Simulation summary

With PBEsol, we obtain for the (310) surface of Hf2TaSi2 (space group P4/mbm) a vacuum work function of 4.20 eV.

With r2SCAN, we obtain for the tetragonal Hf2 Nb1 Si2 (201) surface (space group P4/mbm, no. 127) a vacuum work function of 4.29 eV.

With r2SCAN, we obtain for the monoclinic Li2 N9 Sc3 Zr5 (001) surface (space group P2/m, no. 10) a vacuum work function of 2.52 eV.

With r2SCAN, we obtain for the monoclinic Co1 Fe1 Mn1 (102) surface (space group P21/m, no. 11) a vacuum work function of 3.95 eV.

With r2SCAN, we obtain for the (111) surface of Lu2PtGe6 (space group C2/m) a vacuum work function of 4.47 eV.

With r2SCAN+rVV10, we obtain for the trigonal Cs2 La2 S3 (0001) surface (space group P-3m1, no. 164) a vacuum work function of 2.61 eV.

Calculations on the (20-1) surface of Sc2RuGe2 (space group C2/m) with r2SCAN yield a vacuum work function of 3.35 eV.

Calculations on the monoclinic Mo1 S3 (101) surface (space group P21/m, no. 11) with r2SCAN+rVV10 yield a vacuum work function of 4.56 eV.

With r2SCAN+rVV10, we obtain for the trigonal K1 Ni3 Si6 (0001) surface (space group P-3m1, no. 164) (no spin) a vacuum work function of 2.01 eV.

With r2SCAN, we obtain for the (001) surface of CaSc4O6 (space group C2/m) a vacuum work function of 2.65 eV.

Calculations on the (111) surface of CaWN2 (space group P21/m) with r2SCAN yield a vacuum work function of 2.24 eV.

Calculations on the orthorhombic Hf2 Sb1 (100) surface (space group Pnnm, no. 58) with r2SCAN yield a vacuum work function of 4.20 eV.

Calculations on the orthorhombic Ca1 O4 Ti2 (110) surface (space group Cmcm, no. 63) with r2SCAN yield a vacuum work function of 2.22 eV.

Calculations on the orthorhombic Co6 Pt2 Si1 (310) surface (space group Cmcm, no. 63) with r2SCAN yield a vacuum work function of 4.96 eV.

Calculations on the tetragonal Ir1 O6 Pd2 (211) surface (space group P42/mnm, no. 136) with PBEsol yield a vacuum work function of 6.20 eV.

Calculations on the orthorhombic Pd1 Y3 (010) surface (space group Pnma, no. 62) with r2SCAN yield a vacuum work function of 2.89 eV.

With r2SCAN, we obtain for the orthorhombic Mg5 Pb1 Pd5 Rh1 (001) surface (space group Pmmm, no. 47) a vacuum work function of 3.98 eV.

Calculations on the (103) surface of La3CBi (space group Pnma) with r2SCAN yield a vacuum work function of 2.84 eV.

Calculations on the (010) surface of UTaC2 (space group Pnma) with r2SCAN yield a vacuum work function of 3.13 eV.

With r2SCAN, we obtain for the (10-11) surface of Ni3Pt3GeSi2 (space group P-62m) (no spin) a vacuum work function of 4.86 eV.

Calculations on the orthorhombic Co1 Fe2 Sn1 (001) surface (space group Cmcm, no. 63) with r2SCAN yield a vacuum work function of 4.50 eV.

Calculations on the (110) surface of Gd3In5 (space group Cmcm) with r2SCAN yield a vacuum work function of 3.88 eV.

Calculations on the (101) surface of Ti6Al2N (space group I4/mmm) with r2SCAN yield a vacuum work function of 4.22 eV.

With r2SCAN, we obtain for the orthorhombic Ba1 Hf2 N3 (010) surface (space group Cmcm, no. 63) a vacuum work function of 2.29 eV.